Calculated properties

Formula & Space group & System & Theory & Result \\
\hline
ordered Ta$_{0.5}$Nb$_{0.5}$Co$_2$ & F-43m & - & DFT-r2SCAN & E$_{form}$ 0.0 eV/atom \\
Ba1 Cu1 Mg1 & P4/nmm & (001) plane strained biaxially by +2%, remaining dimensions unchanged & OFR2 & average DOS within approximately ±0.2 eV of the Fermi level 0.832 states/eV per atom \\
Nb1 Te1 & P6$_3$/mmc & (11-20) plane strained biaxially by +2%, remaining dimensions unchanged & DFT-r2SCAN & average DOS within approximately ±0.2 eV of the Fermi level 0.494 states/eV per atom; average electron speed at the Fermi level 3.719 10⁵ m/s; strain energy 14.10 meV per atom; average in-plane normal stress (+ tensile, − compressive) 4.755 GPa \\
Ti2SSeTe2 & R3m & - & DFT (LDA) & E$_{form}$ -0.9 eV/atom \\